Calculated properties

monoclinic HfO2 in P21/c, F on O's site next to In on Hf's site, charge -2, on the O site with 3 Hf at 2.04 to 2.14 Å, atom: F with 3 Hf at 2.09 to 2.51 Å and 5 O at 2.25 to 2.54 Å, part of the defect / r2SCAN ΔSCF (remark: such values missed their lab check, which had only other elements) / F 1s core-level binding energy shift relative to substitutional F on the O site in charge state +1: -2.36 eV / initial-state component of the F 1s XPS chemical shift, referenced to fluorine substituting for oxygen in the +1 charge state: -2.03 eV / core-hole screening contribution to the F 1s binding-energy shift with respect to substitutional F_O with charge +1: -0.33 eV